Cs2AuAs in Cmcm, neutral Cs vacancy, 32-atom simulation cell by DFT (PBEsol) (remark: doubtful: the moment doesn't fit the electron count, so bands are partly filled on this k-mesh) -> computed width of the largest electronic gap close to E_F 0.813 eV, computed HOMO-LUMO gap 0.000 eV
Sr5As3H in P63/mcm, S replacing As, site fraction 1/12 by WC -> computed width of the largest electronic gap close to E_F 0.773 eV, computed HOMO-LUMO gap 0.000 eV
LiO2Cl, Br replacing Cl in a sheet, site fraction 1/8 by DFT (PBEsol) -> computed width of the largest electronic gap close to E_F 2.852 eV, computed HOMO-LUMO gap 2.852 eV
KLiMnCl6 in P312, neutral Cl self-interstitial, 27-atom simulation cell by DSH (remark: doubtful) -> computed width of the largest electronic gap close to E_F 2.076 eV